| compound | space group | method | elastic constant C33 [GPa] | elastic constant C44 [GPa] | Poisson's ratio (Hill average) | longitudinal speed of sound in a polycrystal [km/s] | transverse speed of sound in a polycrystal [km/s] | elastic Debye temperature [K] |
|---|---|---|---|---|---|---|---|---|
| ordered CdS0.25Se0.5Te0.25 | #123 | PBEsol | 114.2 | 25.85 | 0.300 | 3.947 | 2.108 | 246.8 |